Simulation summary

## HoKS2 (R-3m)
r²SCAN+rVV10 results
remark: 4f levels left out
calculated band gap Eg: 2.66 eV

## RbNaO (P4/nmm)
DFT-HSE06 results
calculated band gap Eg: 3.68 eV